Crystal	Symmetry	Method	Result
Mg2SbN	P2/m	DFT (r2SCAN)	volume 17.6 Å³/atom
MgHgAuAlO4	P2/m, No. 10	an independent-particle absorption spectrum (r2SCAN, shifted to HSE06's gap)	theoretical height of the onset of absorption above the band gap 0.22 eV; birefringence at 589 nm 0.517; refractive index at 589 nm 2.85
SnSi10N14	P2_1/m, No. 11	DFT (r2SCAN)	shear modulus 83 GPa; Young's modulus 208 GPa
ScNb5C6	P-3m1	DFT (r2SCAN)	shear modulus 204 GPa; Young's modulus 494 GPa
Zn2BeTe3	Imm2	hybrid DFT (HSE06)	net moment 0.00 μB/atom
YAgGa6	P4/mmm, No. 123	DFT (r2SCAN)	energy of formation -0.25 eV/atom
Sr4BeAl7O3(BO3)8F	R3, No. 146	DFT (r2SCAN)	volume 13.7 Å³/atom
Ba3BiC3H3TeIF6	P3, No. 143	hybrid DFT (HSE06)	theoretical band gap 1.46 eV